Simulation summary

| compound | system | functional | remark | result |
|---|---|---|---|---|
| TiN(111), with a full layer of O in the places of the next N, and H on one O in three | reaction Ru(acac)2(CO)2 → Ru(acac)2(CO)* + CO (Ru(acac)2(CO)2 = bis(acetylacetonato)dicarbonylruthenium), 1.62 nm² cell | rev-vdW-DF2//r²SCAN+rVV10 | r2SCAN+rVV10 missed its lab check on barriers; the saddle may be that of another motion | transition-state energy relative to the adsorbed state 1.83 eV; energy of the transition state with respect to the separated reactants 0.98 eV |
| amorphous HfO₂ with 6.7 OH per 100 Å² of surface | reaction Hf(NMe2)4 → HfC8H24N4(H)* (in which the surface's O-H bond parts, with what it took from the surface in brackets; Hf(NMe2)4 = tetrakis(dimethylamido)hafnium) at a full inhibitor layer of octylphosphonic acid (bound by OctPO3H2 + OH* → PC8H17O3* + H* + H2O; 5.0 per nm²), simulation cell cross-section 1.19 nm² | rev-vdW-DF2//r²SCAN+rVV10 | not checked against measurements; from a constrained structure, not a true saddle; one patch of a glass that a learned potential made; the reference layer relaxed to a lower form | energy of the transition state with respect to the separated reactants 10.20 eV; transition-state energy relative to the adsorbed state 10.73 eV |
| amorphous SiO₂ after drying, with exposed, strained Si and a free OH coverage of 1.4 per nm² | reaction RuCp2 → Ru(C5H5)* + C5H5* (opening one of the surface's Si-O bonds; RuCp2 = bis(cyclopentadienyl)ruthenium), 1.45 nm² supercell, gas pressure 10 Pa | transition-state theory on optB88-vdW//r²SCAN+rVV10 | r2SCAN+rVV10 missed its lab check on sticking probabilities; an unconfirmed saddle; one patch of a glass that a learned potential made; the slab has a lower form; with estimated vibrations | activation energy of the reaction from the adsorbed state, from the local Arrhenius slope at 250 °C 0.90 eV; log10[k(250 °C)/s⁻¹] for the adsorbed precursor state reacting 3.4; log10(k_−1/s⁻¹) for the reverse step at 250 °C 9.6; base-10 logarithm of the per-site forward rate in s⁻¹ at 250 °C, assuming no reverse reaction -0.8 |
| clean W(110) | reaction Hf(MeCp)2Me(OMe) → Hf(MeCp)2(OMe)* + Me* (Hf(MeCp)2Me(OMe) = methoxo(methyl)bis(methylcyclopentadienyl)hafnium) at a full inhibitor layer of aniline (bound by aniline → C6H6N* + ½ H2; 2.7 per nm²), simulation cell cross-section 1.48 nm² | rev-vdW-DF2//r²SCAN+rVV10 | not checked against measurements; a product has no bond to the surface, and might desorb | ΔE_rxn (separated reactants → adsorbed products) 2.20 eV |